Calculated properties

* SbTeBr [P3m1], sheet, 1 layer: rVV10 electron band mass 0.16 m0
* In$_2$HfCl$_2$Br$_4$ [C2/m]: optB88-vdW (remark: doubtful) electron band mass 1.55 m0
* Mg2ZnN2 [C2/m]: BEEF-vdW electron band mass 0.19 m0
* HfPt$_4$S$_4$Se$_6$ [Cm], two-dimensional crystal, 2 layers: optB88-vdW electron band mass 0.58 m0